First-principles data

- TiMo4Al (space group C2/m), +1.5% uniaxial strain along [001]: PET-OMat-S (machine-learned potential) energy relative to the unstrained structure 2.436 meV per atom, uniaxial stress (tension positive) 3.287 GPa
- wolframite-type InVO4 (space group P2/c), +2.4% biaxial strain in the (001) plane: PET-OMAD-S (machine-learned potential) energy relative to the unstrained structure 9.778 meV per atom, ⟨σ∥⟩ (tension positive) 5.717 GPa
- Hg2ZnSb2 (space group P3m1), +0.5% biaxial strain in the (0001) plane: PET-OMAD-S (machine-learned potential) energy relative to the unstrained structure 0.239 meV per atom, ⟨σ∥⟩ (tension positive) 0.302 GPa
- antiperovskite Ca3SnO (space group Pm-3m), -1.5% biaxial strain in the (110) plane: r²SCAN energy relative to the unstrained structure 5.144 meV per atom, ⟨σ∥⟩ (tension positive) -2.330 GPa
- ordered Ta0.5Nb0.5I3Br (space group C2), +1.5% uniaxial strain along [010]: rVV10 energy relative to the unstrained structure 1.451 meV per atom, uniaxial stress (tension positive) 0.883 GPa
- güggenite (MgCu2O3), +1% uniaxial strain along [100], other dimensions held: optPBE-vdW energy relative to the unstrained structure 0.724 meV per atom, uniaxial stress (tension positive) 2.691 GPa
- Ga6PAs5 (space group Cm), -1% biaxial strain in the (010) plane: r²SCAN energy relative to the unstrained structure 2.521 meV per atom, ⟨σ∥⟩ (tension positive) -1.704 GPa
- AlMo5 (space group Cmmm), +0.75% biaxial strain in the (010) plane: PET-OMat-S (machine-learned potential) energy relative to the unstrained structure 1.693 meV per atom, ⟨σ∥⟩ (tension positive) 2.331 GPa
- Ti3MoRu3Co (space group P4mm), +3% biaxial strain in the (100) plane: HSEsol (remark: doubtful) energy relative to the unstrained structure 35.97 meV per atom, ⟨σ∥⟩ (tension positive) 13.30 GPa
- ordered Pb2CdTe2.5Se0.5 (space group C2/m), -3% biaxial strain in the (001) plane, other dimensions held: GGA-PBEsol energy relative to the unstrained structure 19.03 meV per atom, ⟨σ∥⟩ (tension positive) -3.568 GPa
- Hf11Ru (space group Immm), -1.2% biaxial strain in the (010) plane: MACE-MPA-0 (machine-learned potential) energy relative to the unstrained structure 1.953 meV per atom, ⟨σ∥⟩ (tension positive) -1.190 GPa
- RuO4 (space group C2/c), -1% biaxial strain in the (001) plane: r2SCAN+rVV10 energy relative to the unstrained structure 0.630 meV per atom, ⟨σ∥⟩ (tension positive) -0.468 GPa
- altaite (PbTe), +3.6% shear strain between [110] and [001]: GGA-PBEsol energy relative to the unstrained structure 1.993 meV per atom, shear stress 0.532 GPa
- Ba2SrWO6 (space group C2/m), +1.5% biaxial strain in the (010) plane: PET-OMAD-S (machine-learned potential) energy relative to the unstrained structure 3.994 meV per atom, ⟨σ∥⟩ (tension positive) 2.632 GPa
- Au8Ag3 (space group C2/m), +3% biaxial strain in the (001) plane: GGA-PBEsol energy relative to the unstrained structure 9.717 meV per atom, ⟨σ∥⟩ (tension positive) 2.467 GPa
- ZrMo2O8 (space group P-3m1), +2% uniaxial strain along [1-100]: rev-vdW-DF2 energy relative to the unstrained structure 1.523 meV per atom, uniaxial stress (tension positive) 1.469 GPa
- Ca3ScNSb2 (space group Immm), +0.5% uniaxial strain along [010]: MACE-MPA-0 (machine-learned potential) energy relative to the unstrained structure 0.177 meV per atom, uniaxial stress (tension positive) 0.459 GPa
- LuMn6Se8 (space group Fm-3m), +2% uniaxial strain along [111]: PET-OMat-S (machine-learned potential) (remark: not the ground state) energy relative to the unstrained structure 1.096 meV per atom, uniaxial stress (tension positive) 0.577 GPa
- Ir3AgCu4 (space group Cm), -1% biaxial strain in the (001) plane: PET-OMAD-S (machine-learned potential) energy relative to the unstrained structure 2.934 meV per atom, ⟨σ∥⟩ (tension positive) -3.671 GPa
- Cd2ZnS2Te (space group P3m1), -1.5% uniaxial strain along [1-100]: r²SCAN energy relative to the unstrained structure 0.986 meV per atom, uniaxial stress (tension positive) -0.668 GPa
- CoRu5Sn6 (space group C2/m), -1.2% biaxial strain in the (001) plane: HSE (remark: doubtful: the reference from which the result counts may be unsound) energy relative to the unstrained structure -18.72 meV per atom
- SC16 GaAs, +1.6% biaxial strain in the (001) plane: GGA-PBEsol energy relative to the unstrained structure 4.319 meV per atom, ⟨σ∥⟩ (tension positive) 2.077 GPa
- ZrMoWO8 (space group Cm), +0.75% uniaxial strain along [010]: GGA-PBEsol energy relative to the unstrained structure 0.310 meV per atom, uniaxial stress (tension positive) 0.693 GPa
- C6H4F8N2O6 (space group P-1), +1.6% biaxial strain in the (100) plane, other dimensions held: rVV10 energy relative to the unstrained structure 0.647 meV per atom, ⟨σ∥⟩ (tension positive) 0.542 GPa
- ordered BaZnGe0.5Sn0.5 (space group P-6m2), +3% uniaxial strain along [0001]: r²SCAN (remark: doubtful) energy relative to the unstrained structure 4.137 meV per atom
- CaSiP2O8 (space group C2/c), -1.2% uniaxial strain along [001]: r²SCAN energy relative to the unstrained structure 0.920 meV per atom, uniaxial stress (tension positive) -1.809 GPa
- LaY5Bi6 (space group C2/m), -2.4% uniaxial strain along [100]: PET-MAD-S 1.6 (machine-learned potential) energy relative to the unstrained structure 2.680 meV per atom, uniaxial stress (tension positive) -1.116 GPa
- Ru2NiAl3 (space group P4/mmm), +1.6% uniaxial strain along [001]: MACE-MPA-0 (machine-learned potential) energy relative to the unstrained structure 2.838 meV per atom, uniaxial stress (tension positive) 4.197 GPa
- ordered Ga0.625Al0.375P (space group Amm2), -2% uniaxial strain along [001]: r²SCAN energy relative to the unstrained structure 2.607 meV per atom, uniaxial stress (tension positive) -1.962 GPa
- Pb2LiCuS2F2 (space group P-4m2), -3.6% biaxial strain in the (001) plane: CHGNet 0.3.0+D3(BJ) (machine-learned potential) energy relative to the unstrained structure 7.693 meV per atom, ⟨σ∥⟩ (tension positive) -2.000 GPa
- Cd3In (space group Pm-3m), +2.4% biaxial strain in the (001) plane: r2SCAN-L (remark: doubtful) energy relative to the unstrained structure 6.068 meV per atom
- Gd2Mn2O7 (space group C2/m), -3.6% uniaxial strain along [100]: PET-OMat-S (machine-learned potential) energy relative to the unstrained structure 5.362 meV per atom, uniaxial stress (tension positive) -3.089 GPa